Mg₅Pb [R32] / DFT (r2SCAN) / volume: 23 Å³ per atom
Co3Ru2Si10 [I4/mmm] / DFT (r2SCAN) / density of states within about 0.4 eV of the Fermi level: 0.381 states/eV per atom
Cd3Zn3STe5 [Cm] / DFT-PBE / hole mass (harmonic mean over directions): 0.208 m_e
HfTiCN [P4/mmm] / MS2 / density of states within about 0.2 eV of the Fermi level: 0.269 states/eV per atom / mean Fermi velocity: 7.275 10⁵ m/s
zinc-blende ZnS, -0.8% [110] uniaxial strain / RPBE / mean electronic relative permittivity: 5.763 / long-wavelength refractive index (mean over directions): 2.401 [experiment: unstrained ZnS (sphalerite, F-43m): refractive index = 2.368 (visible); unstrained ZnS (zinc blende, F-43m): electronic permittivity = 5.1]
Zr2NbC3 [P-3m1] / r2SCAN+D3(BJ) / volume: 12 Å³ per atom
zinc-blende ZnTe / WC / shear modulus (Hill average): 24.37 GPa / Young's modulus (Hill average): 63.10 GPa / elastic constant C11: 72.18 GPa / elastic constant C12: 40.65 GPa / elastic constant C44: 32.64 GPa [experiment: shear modulus = 23.5 GPa, Young's modulus = 60 GPa (polycrystal, 298 K), C11 = 71.3 GPa (300 K), C12 = 40.7 GPa (300 K), C44 = 31.15 GPa (cubic, single crystal, 298 K, constant E)]
Ge [Ia-3] / DFT (r2SCAN) / density of states within about 0.2 eV of the Fermi level: 0.137 states/eV per atom
ScGaO3 [Cm], -2.4% biaxial strain in the (010) plane / DFT-PBE / energy relative to the unstrained cell: 13.21 meV/atom / mean in-plane stress, positive in tension: -7.711 GPa
Fe₂PdMn [P3m1], -1% (0001) biaxial strain / DFT-PBEsol (remark: not the ground state; doubtful) / density of states within about 0.2 eV of the Fermi level: 1.217 states/eV per atom / mean Fermi velocity: 2.768 10⁵ m/s / spin polarisation near the Fermi level: -7.15 % / largest spin moment on one atom: 2.143 μB / energy relative to the unstrained cell: 3.806 meV/atom / mean in-plane stress, positive in tension: -5.214 GPa
CuSnO₂ [P4mm], at 2 GPa / DFT (LDA) / density of states within about 0.2 eV of the Fermi level: 0.433 states/eV per atom / mean Fermi velocity: 3.374 10⁵ m/s
Li₁₆TaNbP₈O [R3] / PET-OMat-S (machine-learned potential) / volume: 16 Å³ per atom